* gaseous ZnHBr, name: bromohydridozinc: binary-encounter-Bethe (BEB) theory on Hartree-Fock orbitals with an ωB97M-V threshold (remark: not checked against measurements) total electron-impact ionization cross section at 12 eV 0.427 Å², total electron-impact ionization cross section at 15 eV 1.76 Å², total electron-impact ionization cross section at 20 eV 3.63 Å², total electron-impact ionization cross section at 30 eV 5.78 Å², total electron-impact ionization cross section at 50 eV 7.29 Å², total electron-impact ionization cross section at 70 eV 7.45 Å²
* gaseous HfOBr2, name: dibromooxohafnium: binary-encounter-Bethe (BEB) theory on Hartree-Fock orbitals with an ωB97M-V threshold (remark: not checked against measurements; Hartree-Fock's electronic state may differ from DFT's) total electron-impact ionization cross section at 12 eV 0.153 Å², total electron-impact ionization cross section at 15 eV 2.01 Å², total electron-impact ionization cross section at 20 eV 5.29 Å², total electron-impact ionization cross section at 30 eV 9.15 Å², total electron-impact ionization cross section at 50 eV 12.0 Å², total electron-impact ionization cross section at 70 eV 12.6 Å²
* gaseous PtOCl, name: chlorooxoplatinum: binary-encounter-Bethe (BEB) theory on Hartree-Fock orbitals with an ωB97M-V threshold (remark: not checked against measurements; its ionization threshold is unsure; Hartree-Fock's electronic state may differ from DFT's; a ground state's spin is unsure; spin-contaminated) total electron-impact ionization cross section at 12 eV 0.183 Å², total electron-impact ionization cross section at 15 eV 1.03 Å², total electron-impact ionization cross section at 20 eV 3.04 Å², total electron-impact ionization cross section at 30 eV 5.95 Å², total electron-impact ionization cross section at 50 eV 8.50 Å², total electron-impact ionization cross section at 70 eV 9.18 Å²
* gaseous MoSF4, name: tetrafluorosulfidomolybdenum: binary-encounter-Bethe (BEB) theory on Hartree-Fock orbitals with an ωB97M-V threshold (remark: not checked against measurements; Hartree-Fock's electronic state may differ from DFT's) total electron-impact ionization cross section at 12 eV 0.00979 Å², total electron-impact ionization cross section at 15 eV 0.535 Å², total electron-impact ionization cross section at 20 eV 1.77 Å², total electron-impact ionization cross section at 30 eV 4.88 Å², total electron-impact ionization cross section at 50 eV 8.10 Å², total electron-impact ionization cross section at 70 eV 9.37 Å²
* gaseous CH3OO, name: methylperoxyl radical: binary-encounter-Bethe (BEB) theory on Hartree-Fock orbitals with an ωB97M-V threshold (remark: not checked against measurements) total electron-impact ionization cross section at 12 eV 0.0473 Å², total electron-impact ionization cross section at 15 eV 0.257 Å², total electron-impact ionization cross section at 20 eV 1.05 Å², total electron-impact ionization cross section at 30 eV 2.75 Å², total electron-impact ionization cross section at 50 eV 4.54 Å², total electron-impact ionization cross section at 70 eV 5.19 Å²
* gaseous NtBu, name: tert-butylnitrene: binary-encounter-Bethe (BEB) theory on Hartree-Fock orbitals with an ωB97M-V threshold (remark: not checked against measurements) total electron-impact ionization cross section at 12 eV 0.214 Å², total electron-impact ionization cross section at 15 eV 0.903 Å², total electron-impact ionization cross section at 20 eV 3.38 Å², total electron-impact ionization cross section at 30 eV 7.38 Å², total electron-impact ionization cross section at 50 eV 11.0 Å², total electron-impact ionization cross section at 70 eV 11.8 Å²
* gaseous SnF2Br2, name: dibromodifluorotin: binary-encounter-Bethe (BEB) theory on Hartree-Fock orbitals with an ωB97M-V threshold (remark: not checked against measurements) total electron-impact ionization cross section at 12 eV 0.0410 Å², total electron-impact ionization cross section at 15 eV 1.12 Å², total electron-impact ionization cross section at 20 eV 3.64 Å², total electron-impact ionization cross section at 30 eV 7.43 Å², total electron-impact ionization cross section at 50 eV 10.6 Å², total electron-impact ionization cross section at 70 eV 11.4 Å²
* gaseous Y(OH)3, name: trihydroxoyttrium: binary-encounter-Bethe (BEB) theory on Hartree-Fock orbitals with an ωB97M-V threshold (remark: not checked against measurements; Hartree-Fock's electronic state may differ from DFT's) total electron-impact ionization cross section at 12 eV 0.231 Å², total electron-impact ionization cross section at 15 eV 1.28 Å², total electron-impact ionization cross section at 20 eV 3.23 Å², total electron-impact ionization cross section at 30 eV 6.03 Å², total electron-impact ionization cross section at 50 eV 8.72 Å², total electron-impact ionization cross section at 70 eV 9.65 Å²
* gaseous AlCl2(OSiH3), name: dichloro(siloxo)aluminium: binary-encounter-Bethe (BEB) theory on Hartree-Fock orbitals with an ωB97M-V threshold (remark: not checked against measurements) total electron-impact ionization cross section at 12 eV 0.0588 Å², total electron-impact ionization cross section at 15 eV 1.23 Å², total electron-impact ionization cross section at 20 eV 4.50 Å², total electron-impact ionization cross section at 30 eV 9.08 Å², total electron-impact ionization cross section at 50 eV 12.7 Å², total electron-impact ionization cross section at 70 eV 13.4 Å²
* gaseous NbF5(C2H4), name: (ethylene)pentafluoroniobium: binary-encounter-Bethe (BEB) theory on Hartree-Fock orbitals with an ωB97M-V threshold (remark: not checked against measurements; Hartree-Fock's electronic state may differ from DFT's) total electron-impact ionization cross section at 12 eV 0.0257 Å², total electron-impact ionization cross section at 15 eV 0.305 Å², total electron-impact ionization cross section at 20 eV 1.45 Å², total electron-impact ionization cross section at 30 eV 5.28 Å², total electron-impact ionization cross section at 50 eV 9.46 Å², total electron-impact ionization cross section at 70 eV 11.2 Å²
* gaseous NiHCl, name: chlorohydridonickel: binary-encounter-Bethe (BEB) theory on Hartree-Fock orbitals with an ωB97M-V threshold (remark: not checked against measurements; Hartree-Fock's electronic state may differ from DFT's) total electron-impact ionization cross section at 12 eV 0.0656 Å², total electron-impact ionization cross section at 15 eV 1.06 Å², total electron-impact ionization cross section at 20 eV 2.63 Å², total electron-impact ionization cross section at 30 eV 4.67 Å², total electron-impact ionization cross section at 50 eV 6.29 Å², total electron-impact ionization cross section at 70 eV 6.60 Å²
* gaseous SiH(OEt)3, name: triethoxysilane: binary-encounter-Bethe (BEB) theory on Hartree-Fock orbitals with an ωB97M-V threshold (remark: not checked against measurements) total electron-impact ionization cross section at 12 eV 0.318 Å², total electron-impact ionization cross section at 15 eV 1.72 Å², total electron-impact ionization cross section at 20 eV 6.23 Å², total electron-impact ionization cross section at 30 eV 13.8 Å², total electron-impact ionization cross section at 50 eV 20.8 Å², total electron-impact ionization cross section at 70 eV 22.7 Å²
* gaseous RhOF, name: fluorooxorhodium: binary-encounter-Bethe (BEB) theory on Hartree-Fock orbitals with an ωB97M-V threshold (remark: not checked against measurements; Hartree-Fock's electronic state may differ from DFT's) total electron-impact ionization cross section at 12 eV 0.0996 Å², total electron-impact ionization cross section at 15 eV 0.525 Å², total electron-impact ionization cross section at 20 eV 1.82 Å², total electron-impact ionization cross section at 30 eV 3.96 Å², total electron-impact ionization cross section at 50 eV 6.02 Å², total electron-impact ionization cross section at 70 eV 6.78 Å²
* gaseous AlBr3, name: aluminium tribromide: binary-encounter-Bethe (BEB) theory on Hartree-Fock orbitals with an ωB97M-V threshold (remark: not checked against measurements) total electron-impact ionization cross section at 12 eV 0.176 Å², total electron-impact ionization cross section at 15 eV 2.40 Å², total electron-impact ionization cross section at 20 eV 6.25 Å², total electron-impact ionization cross section at 30 eV 10.7 Å², total electron-impact ionization cross section at 50 eV 13.6 Å², total electron-impact ionization cross section at 70 eV 13.8 Å²
* gaseous B(NCO)3, name: tris(isocyanato)borane: binary-encounter-Bethe (BEB) theory on Hartree-Fock orbitals with an ωB97M-V threshold (remark: not checked against measurements) total electron-impact ionization cross section at 12 eV 0.0713 Å², total electron-impact ionization cross section at 15 eV 0.781 Å², total electron-impact ionization cross section at 20 eV 2.57 Å², total electron-impact ionization cross section at 30 eV 6.63 Å², total electron-impact ionization cross section at 50 eV 10.9 Å², total electron-impact ionization cross section at 70 eV 12.5 Å²
* gaseous ReOF4, name: tetrafluorooxorhenium: binary-encounter-Bethe (BEB) theory on Hartree-Fock orbitals with an ωB97M-V threshold (remark: not checked against measurements; Hartree-Fock's electronic state may differ from DFT's) total electron-impact ionization cross section at 12 eV 0.0256 Å², total electron-impact ionization cross section at 15 eV 0.112 Å², total electron-impact ionization cross section at 20 eV 0.570 Å², total electron-impact ionization cross section at 30 eV 3.02 Å², total electron-impact ionization cross section at 50 eV 5.95 Å², total electron-impact ionization cross section at 70 eV 7.30 Å²